Computed values

formula & space group & method & remark & formation energy per atom [eV/atom] \\
\hline
Mg$_2$PCl & R3m & RPBE & doubtful: it includes the strain energy of another functional's geometry & -0.8 \\
NaLiTa2O6 & R3 & DFT-PBE & - & -2.7 \\